Computed values

With PBEsol+DMFT at 600 K, paramagnetic, with an assumed rate for phonons, we obtain for Sr4Cu3Mn2O4Se4 (Ibam) (remark: sensitive to the assumed scattering) a Seebeck coefficient at 600 K by DMFT of 32.9 μV/K. Calculations on Ca5Al2Bi6 (Pbam) with r²SCAN yield a formation energy of -0.76 eV per atom. Calculations on Bi2 Cl1 Nd1 O4 (P4/mmm) with HSE06 yield a density of 7.86 g/cm³ and an energy above competing phases of -56 meV/atom. Calculations on Cu3 Ga1 Te4 (Pmn21) with r2SCAN+rVV10 yield a density of 6.25 g/cm³, an energy above competing phases of 18 meV/atom, a cohesive energy of 3.36 eV/atom and a states at Fermi level of 0.55 per eV per atom.